We ran rev-vdW-DF2 on Al in place of one Rh atom 0.7 Å below the stepped Rh(211) surface (remark: this method missed its lab check on pure metals) and found that its reaction energy ΔE for host + Al(s) → Al-substituted host + Rh(s) is -2.31 eV and its segregation energy ΔE_seg referenced to a like site 4.5 Å beneath the surface (negative values favour this site) is -0.67 eV.